Computed values

[DFT-r2SCAN] Ca3YAl8 [P3m1], neutral antisite Al on the Ca sublattice (next to 12 Al, 1 Ca and 3 Y), 36-site supercell: mean radial displacement of the defect's first coordination shell (positive outward) = -0.037 Å, maximum atomic displacement in the host lattice = 0.123 Å
[DFT-r2SCAN] Pb3CdTe4 [R-3m], neutral antisite Cd on the Te sublattice (next to 3 Cd and 3 Pb), 32-site supercell: mean radial displacement of the defect's first coordination shell (positive outward) = -0.017 Å, maximum atomic displacement in the host lattice = 0.286 Å
[DFT-r2SCAN] Sc6SiAs2Se3 [C2/m], neutral missing Se atom (site 1 of 2), 36-site supercell: mean radial displacement of the defect's first coordination shell (positive outward) = 0.024 Å, maximum atomic displacement in the host lattice = 0.035 Å
[DFT-PBEsol] NbVO5 [C2], neutral missing O atom (site 1 of 6), 28-site supercell: mean radial displacement of the defect's first coordination shell (positive outward) = -0.220 Å, maximum atomic displacement in the host lattice = 0.293 Å
[DFT-r2SCAN] Ta5CN4 [P-6m2], neutral missing C atom, 40-site supercell: mean radial displacement of the defect's first coordination shell (positive outward) = 0.033 Å, maximum atomic displacement in the host lattice = 0.035 Å
[DFT-r2SCAN] HfN [P63/mmc], neutral Hf vacancy, 36-atom cell: mean radial displacement of the defect's first coordination shell (positive outward) = 0.105 Å, maximum atomic displacement in the host lattice = 0.108 Å
[DFT-r2SCAN] La2Ni4P3 [I-4m2], neutral missing La atom, 36-site supercell: mean radial displacement of the defect's first coordination shell (positive outward) = -0.046 Å, maximum atomic displacement in the host lattice = 0.071 Å
[DFT-PBEsol] Fe7Pt3Ni2 [P2/m], neutral missing Ni atom, 24-site supercell: mean radial displacement of the defect's first coordination shell (positive outward) = -0.010 Å, maximum atomic displacement in the host lattice = 0.038 Å
[DFT-r2SCAN] LaRu2SiAs [I4mm], neutral missing Ru atom, 25-site supercell: mean radial displacement of the defect's first coordination shell (positive outward) = -0.113 Å, maximum atomic displacement in the host lattice = 0.170 Å
[DFT-PBEsol] InAl4As2Sb3 [Cm], neutral Sb-on-As antisite (site 2 of 2), 30-atom cell: mean radial displacement of the defect's first coordination shell (positive outward) = 0.148 Å, maximum atomic displacement in the host lattice = 0.154 Å
[DFT-HSE06] MgHg3Te4 [Pmn21], neutral missing Te atom (site 1 of 3), 32-site supercell: mean radial displacement of the defect's first coordination shell (positive outward) = -0.096 Å, maximum atomic displacement in the host lattice = 1.854 Å
[DFT-PBEsol] U2Ir2Sn [P4/mbm], neutral antisite Ir on the Sn sublattice, 30-site supercell: mean radial displacement of the defect's first coordination shell (positive outward) = -0.045 Å, maximum atomic displacement in the host lattice = 0.085 Å